Computed values

Al5NPAs3 [Cm]
functional: HSE06
hole mass (harmonic mean over directions): 0.414 m_e

trigonal Al2CF2 [No. 164]
functional: r2SCAN
remark: doubtful
hole mass (harmonic mean over directions): 0.541 m_e

orthorhombic GaAl2B2N5 [No. 44]
functional: BEEF-vdW
hole mass (harmonic mean over directions): 0.979 m_e

rhombohedral PbMgC2O6 [No. 148]
functional: LDA+U
remark: doubtful
hole mass (harmonic mean over directions): 2.234 m_e

tetragonal InB3N4 [No. 115]
functional: mBEEF
hole mass (harmonic mean over directions): 0.747 m_e

orthorhombic Ba3SSe2 [No. 71]
functional: LDA
hole mass (harmonic mean over directions): 0.445 m_e

orthorhombic Ti2N2O [No. 36]
functional: PBEsol
remark: doubtful
hole mass (harmonic mean over directions): 1.931 m_e

NaBrF4 [I-4]
functional: PBEsol
remark: doubtful
hole mass (harmonic mean over directions): 5.982 m_e

monoclinic SrCaLaTaO6 [No. 8]
functional: PBEsol
hole mass (harmonic mean over directions): 3.820 m_e

orthorhombic IrAlS [No. 31]
functional: PBEsol
hole mass (harmonic mean over directions): 0.432 m_e
shear modulus (Hill average): 80.79 GPa
Young's modulus (Hill average): 206.1 GPa
Poisson's ratio (Hill average): 0.276
longitudinal speed of sound in a polycrystal: 5.466 km/s

monoclinic ordered HfS0.5Se1.5 [No. 6]
functional: rev-vdW-DF2
hole mass (harmonic mean over directions): 0.277 m_e

tetragonal FrTl2TaO4 [No. 121]
functional: LDA
hole mass (harmonic mean over directions): 0.666 m_e

orthorhombic Mg2CdZnO4 [No. 47]
functional: r2SCAN+rVV10
hole mass (harmonic mean over directions): 0.794 m_e
shear modulus (Hill average): 87.88 GPa
Young's modulus (Hill average): 224.9 GPa
Poisson's ratio (Hill average): 0.280
longitudinal speed of sound in a polycrystal: 7.048 km/s

rhombohedral RbTlO [No. 160]
functional: HSE06
remark: doubtful
hole mass (harmonic mean over directions): 2.141 m_e

rhombohedral SrLaNS [No. 160]
functional: PBEsol
hole mass (harmonic mean over directions): 1.088 m_e
shear modulus (Hill average): 41.70 GPa
Young's modulus (Hill average): 107.1 GPa
elastic constant C11: 135.2 GPa
elastic constant C12: 63.60 GPa

monoclinic Rb2LiAgThO4 [No. 8]
functional: LDA
hole mass (harmonic mean over directions): 2.529 m_e